First-principles data

Mg2Zn3O5 (C2) by r²SCAN+D3(BJ)-ATM => volume 12 Å³ per atom